Computed values

Cl6 Cs2 Ge1 Mg1 [No. 225], lattice parameters set to Cs2CdGeCl6 values by HSE12 → calculated band gap 4.35 eV